Simulation summary

With DD-PBE0 on HSE06 geometries, we obtain for interstitial hafnium (Hf_i) in Si-I (charge 0, spin 1, about C3v symmetry, nucleus: Si with 4 Si at 2.33 to 2.48 Å and 1 Hf at 2.82 Å, 2.82 Å from the atom with the most spin, mean of 3 alike) (remark: the ground state is unsure; sensitive to the k-mesh) a net spin on the atom (in its Voronoi cell) of 0.068 electrons.